First-principles data

Ca4LaO(BO3)3 in Cm, No. 8, site: Ca1 / r²SCAN+U ΔSCF / Eu²⁺ Stokes shift 1.04 eV